DFT results

Formula, Case, Functional, Remark, Result
amorphous TiO2 with 4.1 OH per nm², "reaction [C5H7O2]* + HfCl4 → Cl* + [C5H7O2]HfCl3* at a full inhibitor layer of acetylacetone (enol) (bound by Hacac + OH* → C5H7O2* + H2O; 2.0 per nm²), less one molecule per cell,, 1.46 nm² cell, gas at 10 Pa", transition-state theory on ωB97M-V//r²SCAN+rVV10, "not checked against measurements; from a constrained structure, not a true saddle; one patch of a glass that a learned potential made; with estimated vibrations", log10 of the rate constant of the reaction from the adsorbed state in s⁻¹ (250 °C) 6.7
amorphous Al2O3 film surface with an areal OH density of 7.2/nm², "reaction Mo(CO)6 → Mo(CO)5* + CO at a full inhibitor layer of butylphosphonic acid (bound by BuPO3H2 + OH* → PC4H10O3* + H2O; 5.4 per nm²), less one molecule per cell,, 1.11 nm² cell, gas at 10 Pa", transition-state theory on optB88-vdW//r²SCAN+rVV10, "not checked against measurements; from a constrained structure, not a true saddle; one patch of a glass that a learned potential made; the reference layer relaxed to a lower form; the slab has a lower form; with estimated vibrations", log10 of the rate constant of the reaction from the adsorbed state in s⁻¹ (250 °C) -37.7
methylated a-SiO2 (SiOCH model) with 2.8 Si-CH3 and 1.4 OH per nm², "reaction RuCpEt(CO)2 → Ru(C5H5)Et(CO)* + CO (RuCpEt(CO)2 = dicarbonyl(cyclopentadienyl)(ethyl)ruthenium) at a full inhibitor layer of bis(dimethylamino)dimethylsilane (bound by SiMe2(NMe2)2 + H* → SiC4H12N* + C2H7N; 0.7 per nm²), 1.45 nm² cell, gas at 10 Pa", transition-state theory on rev-vdW-DF2//r²SCAN+rVV10, "not checked against measurements; from a constrained structure, not a true saddle; one patch of a glass that a learned potential made; the slab may have a lower form; with estimated vibrations", log10 of the rate constant of the reaction from the adsorbed state in s⁻¹ (250 °C) -16.3
amorphous HfO2 film surface with an areal OH density of 6.7/nm², "reaction O-[C6H11]* + Ru(EtCp)2 → O-Ru(EtCp)* + [C6H11]EtCp (Ru(EtCp)2 = bis(ethylcyclopentadienyl)ruthenium) at a full inhibitor layer of 3-hexyne (bound by hexyne + H* → C6H11*; 2.5 per nm²), less one molecule per cell,, 1.19 nm² cell, gas at 10 Pa", transition-state theory on optB88-vdW//r²SCAN+rVV10, not checked against measurements; crowded by its periodic images; one patch of a glass that a learned potential made; with estimated vibrations, log10 of the rate constant of the reaction from the adsorbed state in s⁻¹ (250 °C) -19.0
"native oxide of Co metal (wurtzite CoO(0001) model, 5.7 bridging OH groups per nm²)", "reaction Ru(tmm)(CO)3 → Ru(tmm)(CO)2* + CO (Ru(tmm)(CO)3 = tricarbonyl(trimethylenemethane)ruthenium) at a full inhibitor layer of acetylacetone (enol) (bound by Hacac + OH* → C5H7O2* + H2O; 2.8 per nm²), less one molecule per cell,, 1.40 nm² cell, gas at 10 Pa", transition-state theory on optB88-vdW//r²SCAN+rVV10, "not checked against measurements; from a constrained structure, not a true saddle; this method nearly closes the oxide's gap; with estimated vibrations", log10 of the rate constant of the reaction from the adsorbed state in s⁻¹ (250 °C) -2.6
clean (0001) surface of cobalt, "reaction MoO2Cl2 → MoOCl2* + O* at a full inhibitor layer of acetylacetone (enol) (bound by Hacac → C5H7O2* + ½ H2; 2.7 per nm²), less one molecule per cell,, 1.47 nm² cell, gas at 10 Pa", transition-state theory on rev-vdW-DF2//r²SCAN+rVV10, "not checked against measurements; from a constrained structure, not a true saddle; with estimated vibrations", log10 of the rate constant of the reaction from the adsorbed state in s⁻¹ (400 °C) 8.8
"Cu native-oxide surrogate, Cu2O(100) with 5.6 bridging OH per square nanometer", "reaction Hf(NMe2)4 → Hf(NMe2)3* + NMe2* (Hf(NMe2)4 = tetrakis(dimethylamido)hafnium) at a full inhibitor layer of aniline (bound by aniline + OH* → C6H6N* + H2O; 4.2 per nm²), less one molecule per cell,, 1.43 nm² cell, gas at 10 Pa", transition-state theory on rev-vdW-DF2//r²SCAN+rVV10, "not checked against measurements; from a constrained structure, not a true saddle; the top may be a constrained point on the way into the layer; with estimated vibrations", log10 of the rate constant of the reaction from the adsorbed state in s⁻¹ (250 °C) -13.8
clean (110) surface of molybdenum, "reaction [C2H5O]* + Mo(PhEt)2 → [C2H5O]Mo(PhEt)* + PhEt (Mo(PhEt)2 = bis(ethylbenzene)molybdenum) at a full inhibitor layer of ethanol (bound by EtOH → C2H5O* + ½ H2; 5.9 per nm²), less one molecule per cell,, 1.54 nm² cell, gas at 10 Pa", transition-state theory on rev-vdW-DF2//r²SCAN+rVV10, "not checked against measurements; from a constrained structure, not a true saddle; the reference layer relaxed to a lower form; with estimated vibrations", log10 of the rate constant of the reaction from the adsorbed state in s⁻¹ (250 °C) -11.6
amorphous Si3N4 with 4.3 NH2 and 4.3 NH per nm², "reaction N-[C2H6ClSi]* + Ru(EtCp)2 → N-Ru(EtCp)* + [C2H6ClSi]EtCp (Ru(EtCp)2 = bis(ethylcyclopentadienyl)ruthenium) at a full inhibitor layer of dichlorodimethylsilane (bound by SiMe2Cl2 + H* → SiC2H6Cl* + HCl; 2.6 per nm²), 1.16 nm² cell, gas at 10 Pa", transition-state theory on HSE06-D3(BJ)//r²SCAN+rVV10, "not checked against measurements; from a constrained structure, not a true saddle; its edge-sharing tetrahedra may be unusually reactive; one patch of a glass that a learned potential made; the slab has a lower form; with estimated vibrations", log10 of the rate constant of the reaction from the adsorbed state in s⁻¹ (250 °C) -48.1
bare W(110), "reaction [C2H5O]* + Ru(tmm)(CO)3 → [C2H5O]Ru(tmm)(CO)2* + CO (Ru(tmm)(CO)3 = tricarbonyl(trimethylenemethane)ruthenium) at a full inhibitor layer of ethanol (bound by EtOH → C2H5O* + ½ H2; 6.7 per nm²), 1.48 nm² cell, gas at 10 Pa", transition-state theory on optB88-vdW//r²SCAN+rVV10, "not checked against measurements; from a constrained structure, not a true saddle; with estimated vibrations", log10 of the rate constant of the reaction from the adsorbed state in s⁻¹ (250 °C) -40.3
clean (111) surface of copper, "reaction Hf(NMe2)4 → C8H23HfN4* + H* (by C-H scission; Hf(NMe2)4 = tetrakis(dimethylamido)hafnium) at a full inhibitor layer of butanethiol (bound by BuSH → C4H9S* + ½ H2; 6.1 per nm²), 1.48 nm² cell, gas at 10 Pa", transition-state theory on rev-vdW-DF2//r²SCAN+rVV10, "not checked against measurements; a surface atom is drawn up, over an unknown barrier; from a constrained structure, not a true saddle; with estimated vibrations", log10 of the rate constant of the reaction from the adsorbed state in s⁻¹ (250 °C) -27.9
amorphous Ta2O5 with 4.7 OH per nm², "reaction [C5H7O2]* + Ru(EtCp)2 → EtCp* + [C5H7O2]Ru(EtCp)* (Ru(EtCp)2 = bis(ethylcyclopentadienyl)ruthenium) at a full inhibitor layer of acetylacetone (enol) (bound by Hacac + OH* → C5H7O2* + H2O; 3.1 per nm²), 1.27 nm² cell, gas at 10 Pa", transition-state theory on optB88-vdW//r²SCAN+rVV10, "not checked against measurements; a higher saddle may lie on the way; crowded by its periodic images; from a constrained structure, not a true saddle; one patch of a glass that a learned potential made; the constraint may raise the top; the slab has a lower form; with estimated vibrations", log10 of the rate constant of the reaction from the adsorbed state in s⁻¹ (250 °C) -29.4
clean TiN(100) surface, "reaction HfCp2Me2 → C12H15Hf* + H* (by C-H scission, with the H going to the surface's N; HfCp2Me2 = bis(cyclopentadienyl)dimethylhafnium), 1.16 nm² cell, gas at 10 Pa", transition-state theory on rev-vdW-DF2//r²SCAN+rVV10, this method missed its lab check on sticking probabilities; with estimated vibrations, log10 of the rate constant of the reaction from the adsorbed state in s⁻¹ (250 °C) 3.3
"NH2/H-terminated Si(100)-(2×1) (one of each per dimer, all NH2 on the same side of the dimer row)", "reaction BuSH → SBu* + H* (by S-H scission, opening one of the surface's Si-Si bonds; BuSH = butanethiol), 1.18 nm² cell, gas at 10 Pa", transition-state theory on optB88-vdW//r²SCAN+rVV10, r2SCAN+rVV10 missed its lab check on sticking probabilities; with estimated vibrations, log10 of the rate constant of the reaction from the adsorbed state in s⁻¹ (250 °C) -5.2
"hydroxylated monoclinic ZrO2(-111), with 4.5 bridging OH per nm²", "reaction [C2H3O2]* + Hf(NMe2)4 → NMe2* + [C2H3O2]Hf(NMe2)3* (Hf(NMe2)4 = tetrakis(dimethylamido)hafnium) at a full inhibitor layer of acetic acid (bound by AcOH + OH* → C2H3O2* + H2O; 4.5 per nm²), less one molecule per cell,, 1.33 nm² cell, gas at 10 Pa", transition-state theory on rev-vdW-DF2//r²SCAN+rVV10, not checked against measurements; an unconfirmed saddle; with estimated vibrations, log10 of the rate constant of the reaction from the adsorbed state in s⁻¹ (250 °C) 0.6
clean (111) surface of platinum, "reaction HfCpCl3 → Hf(C5H5)Cl2* + Cl* (HfCpCl3 = trichloro(cyclopentadienyl)hafnium), 1.07 nm² cell, gas at 10 Pa", transition-state theory on rev-vdW-DF2//r²SCAN+rVV10, this method missed its lab check on sticking probabilities; its electronic state is in doubt, log10 of the rate constant of the reaction from the adsorbed state in s⁻¹ (250 °C) 10.6
Si0.5Ge0.5(100)-(2×1) slab with one H adsorbed on each atom of the surface dimers, "reaction Ge-H* + Si2H6 → Ge-SiH3* + SiH4, 1.22 nm² cell, gas at 10 Pa", transition-state theory on rev-vdW-DF2//r²SCAN+rVV10, this method missed its lab check on sticking probabilities; one random arrangement of the alloy; with estimated vibrations, log10 of the rate constant of the reaction from the adsorbed state in s⁻¹ (250 °C) -6.6
"amorphous MoO3 slab with a surface OH density of 4.1 per nm², modeling the native oxide on molybdenum", "reaction butanal → C4H7O* + H* (by C-H scission), 1.46 nm² cell, gas at 10 Pa", transition-state theory on optB88-vdW//r²SCAN+rVV10, "r2SCAN+rVV10 missed its lab check on sticking probabilities; from a constrained structure, not a true saddle; its electronic state is in doubt; one patch of a glass that a learned potential made; with estimated vibrations", log10 of the rate constant of the reaction from the adsorbed state in s⁻¹ (250 °C) -10.3
clean (0001) surface of ruthenium, "reaction [C4H9S]* + Ru(EtCp)(dmpd) → dmpd* + [C4H9S]Ru(EtCp) (Ru(EtCp)(dmpd) = (2,4-dimethylpentadienyl)(ethylcyclopentadienyl)ruthenium) at a full inhibitor layer of butanethiol (bound by BuSH → C4H9S* + ½ H2; 5.7 per nm²), 1.57 nm² cell, gas at 10 Pa", transition-state theory on rev-vdW-DF2//r²SCAN+rVV10, "not checked against measurements; from a constrained structure, not a true saddle; with estimated vibrations", log10 of the rate constant of the reaction from the adsorbed state in s⁻¹ (250 °C) -55.9
pristine C54-TiSi2(001), "reaction [C2H3O2]* + Hf(NMe2)4 → NMe2* + [C2H3O2]Hf(NMe2)3* (Hf(NMe2)4 = tetrakis(dimethylamido)hafnium) at a full inhibitor layer of acetic acid (bound by AcOH → C2H3O2* + H*; 3.2 per nm²), less one molecule per cell,, 1.57 nm² cell, gas at 10 Pa", transition-state theory on optB88-vdW//r²SCAN+rVV10, not checked against measurements; an unconfirmed saddle; the slab has a lower form; with estimated vibrations, log10 of the rate constant of the reaction from the adsorbed state in s⁻¹ (250 °C) -0.8